Computed values

Crystal & Space group & Theory & Remark & Result \\
\hline
Sc$_{6}$SbSe$_{5}$ & C2/m & r²SCAN & - & enthalpy of formation -1.68 eV per atom \\
Ta$_{2}$CoB$_{2}$ & P4/mbm & r²SCAN & - & enthalpy of formation -0.70 eV per atom \\
K$_{2}$Mn$_{2}$Si$_{3}$O$_{9}$(011) slab & Pc & r²SCAN & may be polar & E$_{surf}$ 0.89 J/m^2 \\
As$_{2}$Cl & C2/m & r2SCAN+rVV10 & - & compression modulus 20 GPa \\